DFT results

formula & space group & case & method & remark & result \\
\hline
*CH₂CH → *CH₂C + *H on the N/Ti-terminated TiN(100) facet & - & - & rev-vdW-DF2 & - & d_TS(C-H), breaking bond 1.78 Å; rigid-slab imaginary frequency at the first-order saddle point, given as a positive number 699 cm-1; q_ads(TS), net Bader charge -0.57 e; ZPE(TS) − ZPE(reactant state) -0.12 eV \\
diamond cubic Si & Fd3̄m & interstitial oxygen neighboring interstitial fluorine (Oᵢ–Fᵢ), charge 0, spin 1/2, about Cs symmetry, nucleus: Si with 4 Si at 2.33 to 2.36 Å, 5.45 Å from the atom with the most spin & hybrid DFT (HSE06) & this charge is never the stable one; the isotropic part lacks core polarization & A_iso(²⁹Si) -20.7 MHz; A_dip(²⁹Si) (A∥ = A_iso + 2A_dip) -0.88 MHz \\
gas-phase reaction WO2I → WOI + O & - & - & r2SCAN-D4//PBE0-D3(BJ) & not checked against measurements & ΔH_r(T = 298 K) 701.0 kJ/mol \\
adsorbed N atom on the bare (0001) surface of ruthenium & - & coverage 0.99 per nm² & r2SCAN+rVV10 & - & adsorbate net charge from Bader analysis -0.92 e; change in surface work function due to the adsorbate 0.06 eV; unsigned net spin moment of the adsorbate by Hirshfeld population analysis 0.00 Bohr magnetons \\
free-standing (100) slab of antipolar orthorhombic (Pbca) HfO₂ with 6 cation layers & - & indexed on a 10.0 × 5.2 × 5.0 Å cell, with 3 H2O taken up on each face per 26 Å² cell & PBEsol on r2SCAN+rVV10 geometries & the same calculation in r2SCAN+rVV10 missed its lab check & surface formation energy (mean of both faces, relative to the crystal and free H2O at 0 K) -0.5 J/m²; adsorption energy per H₂O relative to the bare film (negative if favorable) -1.365 eV \\
product complex of the gas-phase ligand exchange Rh(acac)(cod) + Si2H6 → RhH(cod) + CH3C(O)CHC(CH3)OSiH2SiH3 & - & singlet; acac: acetylacetonate, cod: 1,5-cyclooctadiene & PW6B95-D3(BJ)//ωB97X-D3(BJ) & not checked against measurements & enthalpy relative to the separated reactants at 298 K -41.4 kJ/mol \\
Ga-O bond-breaking step in wet etching of Ga₂O₃ (modeled by the GaF₂(H₂O)-OGa(OH)₂(H₂O) cluster) by liquid water & - & 3 further explicit waters, in pure water, hydrolysis & PBE0-D3(BJ)/SMD//B3LYP-D4 & this method missed its lab check; the change with temperature is unreliable; the metal has fewer neighbors than in many solids, so may react far more easily than its film; the metal may hold too few waters; ωB97M-V's barriers on metals are below measured ones; forms with a further bridge, which can be much lower, were left out & log10(k_Eyring/s⁻¹) per bond at 80 °C in pure water 8.0; log10(k_Eyring/s⁻¹) per bond at 160 °C in pure water 7.9 \\
Cl loss from SiCl₂N(C(CH₃)(NCH(CH₃)₂))(CH(CH₃)₂)* to give SiClN(C(CH₃)(NCH(CH₃)₂))(CH(CH₃)₂)* and Cl* on Ni-terminated δ-Ni₂Si(100) (cell with b < a < c) & - & - & optB88-vdW//rev-vdW-DF2 & not checked against measurements & reaction energy with each species adsorbed separately -0.35 eV \\
O₂ as a molecular interstitial in an amorphous InGaZnO₄ model obtained by cooling at 3 K ps⁻¹ & - & at a site beside a void where it rests at charge 0 as a triplet O2 molecule, with O bonded to In at 2.58 Å, and O bonded to no metal, Fermi level at the conduction band minimum, against O2 gas & DD-PBE0 & a learned potential made the glass; not checked against measurements, and a related check on crystals missed; without dispersion; one site in one model & formation energy of the defect in the 0 charge state 1.25 eV; formation energy of the defect in the -1 charge state -0.12 eV; formation energy of the defect in the -2 charge state -1.21 eV \\
an intermediate of the gas-phase oxidative addition RhCp + Si2H6 → Rh(SiH3)2Cp & - & triplet, with both the old and the new bonds & ωB97X-D3(BJ) & - & entropy with respect to the infinitely separated reactants (298 K, 1 bar) -148.4 J/(mol K); Rh–H bond length (additional bond between the reactants) 1.84 Å; order of the additional rhodium-hydrogen bond between the two reacting species from Mayer analysis 0.29; sum of Hirshfeld charges on the atoms of the first reactant 0.11 e; net spin population on the first reactant fragment 1.81 \\
diamond-cubic Ge & Fd-3m & vacancy of Ge, at the measured lattice, charge -1, spin 1/2, about Cs symmetry, nucleus: Ge with 3 Ge at 2.49 Å, with the most spin & hybrid DFT (HSE06) & probably depends on the cell's size; sensitive to the k-mesh & ∫(ρ↑ − ρ↓) dV over the atom's Voronoi cell 0.299 electrons; site-projected net spin of s character (PAW sphere) 0.051 electrons; PAW-sphere p spin population of the atom 0.132 electrons; d-orbital spin population in the atom's PAW sphere -0.001 electrons \\
hydroxylated rutile SnO2(110), with 4.7 terminal OH and 4.7 bridging OH per nm², after adsorbing 1.6 HF per nm² & - & reaction HF(g) → HF(surface, split or whole), 1.29 nm² cell & r2SCAN+rVV10 & not checked against measurements; sensitive to the slab's thickness & mean reaction energy between zero coverage and this coverage -1.01 eV; mean differential reaction energy over the coverage step from 0.8 per nm² to this coverage -1.07 eV \\
hexagonal Os & P6₃/mmc & substrate-free layer, 0.69 nm thick, parallel to the (112̄0) plane, 5 atomic layers, 300 K, current along [1-100] & PBEsol + non-self-consistent spin-orbit coupling on rescaled r2SCAN geometries & not checked against measurements & conductance per unit width in the ballistic limit (Fermi energy shifted by -0.2 eV) 5.00 G₀/nm; conductance per unit width in the ballistic limit (Fermi energy shifted by -0.1 eV) 5.71 G₀/nm; conductance per unit width in the ballistic limit (Fermi energy shifted by +0.1 eV) 6.14 G₀/nm; conductance per unit width in the ballistic limit (Fermi energy shifted by +0.2 eV) 5.84 G₀/nm \\
Cu-Cu contact between fcc (111) faces with interfacial N at 7.5 at/nm² & - & listed from the bottom up, close-packed rows parallel, the two leads twinned & DFT (r2SCAN) & an idealized interface; a lower structure may exist & net Bader charge of the N normalized to interface area -9.6 e/nm² \\
hexagonal GaN & - & vacancy on the gallium sublattice neighboring boron on the gallium site (V_Ga–B_Ga), charge -1, spin 1, about C1 symmetry, nucleus: Ga with 4 N at 1.92 to 1.99 Å, 3.62 Å from the atom with the most spin & hybrid DFT (HSE06) & the isotropic part lacks core polarization & ⁶⁹Ga A-tensor eigenvalue of least magnitude -52.9 MHz; middle principal value of A(⁶⁹Ga) by magnitude -54.4 MHz; principal value of A(⁶⁹Ga) with the greatest magnitude -54.8 MHz \\
a single Cu adatom on two layers of pseudomorphic Ru on Rh(111) & - & - & transition-state theory on RPBE with PBEsol's prefactor & not checked against measurements; the added element's arrangement is assumed & jump rate per path along the easiest diffusion direction at 25 °C 5.5e+10 s⁻¹ \\
gas-phase dissociative ionization e⁻ + SnH3(OSiMe3) → SnH2(OSiMe3) + H⁺ + 2 e⁻ & - & - & r2SCAN-D4//ωB97X-D3(BJ) & not checked against measurements & 0 K thermochemical threshold energy 16.62 eV \\
gas-phase dissociation iPrOH → OiPr + H & - & parent molecule: isopropanol & CCSD(T)//ωB97X-D3(BJ) & not checked against measurements & bond cleavage energy at 0 K 4.50 eV \\
amorphous mixed oxide of indium, gallium and zinc in the atomic proportions 5:1:6 & - & In atom (with a share of the trapped electrons; neighbours O at 2.09, 2.17, 2.19 and 2.38 Å; nearest metal In at 2.78 Å; 2.77 Å from the defect) at interstitial H (charge -1; as a hydroxyl; nearest metals Zn at 2.4 Å, In at 2.6 Å, In at 2.8 Å, In at 2.9 Å and In at 3.1 Å) & HSE06 on r2SCAN geometries & such values missed their lab check, which had only other elements; a learned potential made the glass; metals trap two of the electrons, and in HSE06 such forms are almost never as stable as charge +1; includes a lasting rearrangement of the glass & ¹¹⁵In NMR quadrupolar coupling parameter C_Q -281 MHz; asymmetry parameter η of the electric field gradient tensor 0.43 \\
reaction Me-amd* → CH3NC(CH2)NCH3* + H* on Si-terminated MnP-type RhSi(011) (axes b < a < c) & - & Me-amd: N,N'-dimethylacetamidinate & harmonic transition-state theory on RPBE//rev-vdW-DF2 & - & log10 of the forward rate coefficient in s⁻¹ at 200 °C -1.8; log10 of the forward rate coefficient in s⁻¹ at 300 °C 0.7; log10 of the forward rate coefficient in s⁻¹ at 400 °C 2.5; 300 °C reverse rate constant per site at unit coverages, log10(k/s⁻¹) 8.8 \\
pristine MgO (100) facet & - & surface O atom (bonded to 4 Mg, and to Si of the adsorbate; 0.6 Å above the adsorbate-free surface's top heavy atom) beside intact adsorbed Si2Cl6, coverage 0.71 per nm² & HSE06 ΔSCF on r2SCAN+rVV10 geometries & its lab check passed, but had no case like this; a bond of the surface opens & O 1s XPS peak position on a binding-energy scale zeroed at the adsorbate-free surface's vacuum level and calibrated with one measured line 535.84 eV; O 1s relative binding energy (substrate line set to zero) 2.15 eV \\
gas-phase reaction Si(NEtMe)4 → SiH(NEtMe)3 + MeN=CHMe & - & - & ωB97M-V//PBE0-D3(BJ) & not checked against measurements & 298 K reaction enthalpy 152.8 kJ/mol; Gibbs energy change on reaction at 298 K and 1 bar 91 kJ/mol; Gibbs energy change on reaction at 500 K and 1 bar 48 kJ/mol; Gibbs energy change on reaction at 700 K and 1 bar 6 kJ/mol \\
3C-SiC & F4̄3m & interstitial platinum (Ptᵢ), in the growth that favours it most, with chemical potentials relative to the elements of -0.86 eV for Pt & r2SCAN with HSE06 band edges & a lower state may be missing; an unsure finite-size correction; not checked against measurements & E_form at the VBM (q = +4) 8.26 eV; E_form at the VBM (q = +3) 7.78 eV \\
dissociative electron capture by gaseous SbH₃ to give SbH₂ + H⁻ & - & - & r2SCAN-D4//ωB97X-D3(BJ) & not checked against measurements & 0 K thermochemical threshold energy 2.05 eV \\